r2SCAN+U run on Ge₃Li₂MnO₈ (space group No. 166) finished: average partial charge on lithium by Bader partitioning = 0.91 e, average partial charge on manganese by Bader partitioning = 1.53 e, average partial charge on germanium by Bader partitioning = 2.49 e, average partial charge on oxygen by Bader partitioning = -1.35 e
r2SCAN+U run on Mn₄NiO₈ (space group No. 12) finished: magnetisation μ_0M = 0.96 T